Calculated properties

compound & space group & system & method & remark & result \\
\hline
AlNbO4 & P2/c & - & DFT-HSE06 & - & calculated direct gap Eg^dir 5.01 eV; ρ_calc 5.11 g/cm3; energy above the convex hull of competing phases 38 meV atom⁻¹ \\
ordered Cd₀.₅Zn₀.₅Te₀.₂₅Se₀.₇₅ & No. 5 & - & r2SCANh & without LO-TO splitting & ω_max(Γ) 209 cm⁻¹ \\
BiNiO₅As & No. 2 & - & r2SCAN+U & - & formation energy per atom -1.5 eV/atom \\
lithium chromium diphosphate & No. 5 & - & r2SCAN+U & - & modulus of rigidity (G) 78 GPa; Young's modulus 196 GPa \\
HgAg₂SiSe₄ & No. 121 & - & r2SCAN+rVV10 & - & formation energy per atom -0.3 eV/atom \\
CdGa4Sb4Se & R3m & - & DFT-r2SCAN & - & calculated Kane parameter Ep for the transition across the lowest direct bandgap 6.93 eV \\
ScTeS & Cmcm & temperature: 300 & Boltzmann equation in the hybrid HSE06 & - & avg. phonon linewidth/frequency (300 K, BTE, HSE06) 1.72 %; κC/(κP + κC) at 300 K (phonon BTE, HSE06) 1.43 % \\
GeV₂O₆ & No. 2 & - & r2SCAN+U & - & bulk modulus B0 153 GPa \\
Ti₄Tl₂O₉ & No. 12 & gap: HSE06, wavelength: 589, thickness: 500 & r2SCAN with independent particles and HSE06's gap & - & spread in the absorption edge across light polarizations 0.17 eV; linear absorption coefficient at a wavelength of 589 nm 0.00 per μm; photovoltaic efficiency limit for an absorber thickness of 500 nm 0.0 %; ion-clamped dielectric constant within the independent-particle approximation (IPA) 5.06; Abbe number (νd) 20.2 \\
potassium tetrabromoindate & No. 52 & - & DFT-HSE06 & - & calculated energy gap 4.2 eV \\
ordered CuGa₀.₅Al₀.₅Se₀.₅S₁.₅ & No. 1 & - & perturbation theory (r2SCAN) & - & high-frequency dielectric constant ε∞ used in the AMSET calculation 7.0 \\
Sr₂Sc₂B₄O₁₁ & No. 2 & - & r2SCAN0 & - & formation energy per atom -3.2 eV/atom \\
BeLi₂I₄ & No. 121 & - & r2SCAN+rVV10 & - & ρ_calc 3.83 g/cm3; energy above the convex hull of competing phases 12 meV atom⁻¹; E_coh 2.90 eV/atom \\
ZrSb & No. 198 & - & DFT-r2SCAN & - & formation energy per atom -0.8 eV/atom \\
Cd5In2Te8 & I-4m2 & - & DFT-r2SCAN & - & formation energy per atom -0.5 eV/atom \\
hafnium(IV) telluride & No. 164 & - & G0W0 from r2SCAN & - & excited-electron lifetime at 2 eV from one-shot GW 4.2 fs; electron inelastic mean free path λ at 2 eV in the G0W0 approximation 2.0 nm; electron inelastic mean free path λ at 5 eV in the G0W0 approximation 1.78 nm; hot-hole lifetime at 2 eV (G0W0) 7.3 fs; hole λ_inel (2 eV, G₀W₀) 3.5 nm \\
InAsSe & Pm & - & r2SCAN+rVV10 & - & modulus of rigidity (G) 11 GPa; Young's modulus 29 GPa \\
double perovskite TaInCa₂O₆ & - & - & DFT-PBEsol & - & bulk modulus B0 159 GPa \\
(21-32)-oriented Zn₅Ca surface & No. 191 & - & DFT-r2SCAN & - & E_surf 1.1 J m⁻² \\
InLa₂Te & No. 123 & - & r2SCAN+rVV10 & - & modulus of rigidity (G) 26 GPa; Young's modulus 66 GPa \\
Mn2SnS4 & Pnma & - & DFT-r2SCAN & - & formation energy per atom -0.8 eV/atom \\
(0001)-oriented Bi₂BaO₆ surface & No. 162 & - & DFT-r2SCAN & - & E_surf 0.7 J m⁻² \\
HgLi₂SiSe₄ & No. 121 & - & perturbation theory (r2SCAN) & - & high-frequency dielectric constant ε∞ used in the AMSET calculation 6.1 \\
(111)-oriented Co₂FeB surface & No. 62 & - & DFT-r2SCAN & - & E_surf 2.7 J m⁻² \\